Computed values

Formula, Space group, System, Functional, Result
MoSi2-type AlAu2, -, "+1% biaxial strain in the (001) plane, other dimensions held", SOGGA, minimum optical phonon frequency ω_min at the Γ point (imaginary modes negative) 92.80 cm-1
NiRu3Cu8, P-3m1, on the lattice of Co3NiCu8, hybrid DFT (HSE06), minimum optical phonon frequency ω_min at the Γ point (imaginary modes negative) 95.02 cm-1
KRbP2F8, "C2, no. 5", -, DFT (r2SCAN), minimum optical phonon frequency ω_min at the Γ point (imaginary modes negative) 52.80 cm-1; mean high-frequency relative permittivity 2.045; n∞ (orientational average) 1.430
Ga2Al2P3Bi, "P3m1, no. 156", -, hybrid DFT (HSE06), minimum optical phonon frequency ω_min at the Γ point (imaginary modes negative) 39.00 cm-1
Nb2Ru3Co, R-3m, on the lattice of Nb2Fe3Co, DFT (r2SCAN), minimum optical phonon frequency ω_min at the Γ point (imaginary modes negative) -139.8 cm-1
GeCl4 (germanium tetrachloride), "C2/c, no. 15", at 3 GPa, rev-vdW-DF2, minimum optical phonon frequency ω_min at the Γ point (imaginary modes negative) 60.44 cm-1
SnAlTe3, "P-31m, no. 162", +2% biaxial strain in the (0001) plane, DFT (LDA), minimum optical phonon frequency ω_min at the Γ point (imaginary modes negative) 31.39 cm-1
Zn4BeMgS6, "P3m1, no. 156", -, DFT (PBEsol), minimum optical phonon frequency ω_min at the Γ point (imaginary modes negative) 40.13 cm-1; mean high-frequency relative permittivity 5.618; isotropic average of the lattice thermal conductivity tensor at 300 K 13.52 W m-1 K-1; κL perpendicular to c at 300 K 15.81 W m-1 K-1; average κL at 300 K (isotopically pure) 14.32 W m-1 K-1; n∞ (orientational average) 2.370
Pd3PtSr2, "R-3m, no. 166", -1.6% biaxial strain in the (10-10) plane, DFT (r2SCAN), minimum optical phonon frequency ω_min at the Γ point (imaginary modes negative) 76.22 cm-1
Ag3AsO4 (silver arsenate), "P-43n, no. 218", -, DFT (PBEsol), minimum optical phonon frequency ω_min at the Γ point (imaginary modes negative) -38.69 cm-1
AuGeAs2, "C2/m, no. 12", +3% biaxial strain in the (100) plane, DFT (PBEsol), minimum optical phonon frequency ω_min at the Γ point (imaginary modes negative) 50.59 cm-1
HfLa2N, "Immm, no. 71", -, PET-OMat-S (machine-learned potential), minimum optical phonon frequency ω_min at the Γ point (imaginary modes negative) 87.17 cm-1